Calculated properties

Crystal; Theory; Result
singly negative NV centre with back-site tin in zinc-blende SiC subjected to a lattice strain of (−2, +2, −2) percent; VASP (PBE); "zero-field splitting D 1415 MHz; rhombic ZFS parameter 144 MHz; isotropic ¹³C HFCC at C1 62.0 MHz; dipolar coupling constant b for ¹³C on site C1 21.6 MHz"
VV⁰ in 3C-SiC with side Ge and back Ge+Sn at (+2, +2, −2)% strain; our DFT code (PBE, 216 sites); "zero-field splitting D 780.7 MHz; isotropic ¹³C HFCC at C1 70.2 MHz; dipolar coupling constant b for ¹³C on site C1 21.7 MHz"